First-principles data

HSE03 gives a neutral S vacancy (site 6 of 6) in HgZnS2 (Pm) (24-atom cell) a computed widest gap near the Fermi level of 1.514 eV and a computed gap between filled and empty levels of 1.514 eV.

r2SCAN meta-GGA gives Fe substituting for Ru (4-fold site) in MgRu6As4 (P-6m2) (1 in 18) a substitution energy of 0.86 eV.

r2SCAN meta-GGA predicts that the (100) surface plane of Ge3Si2C (I-4m2) (film thickness: 3.7 Å, termination: H) has a distance between the film's outermost nuclei other than H of 2.729 Å and a shortest distance between two atoms other than H of 1.974 Å.

DFT (PBEsol) gives the (110) surface of CoCu2Al2 (I4mm) (4.2 Å film) a surface energy of 1.56 J/m².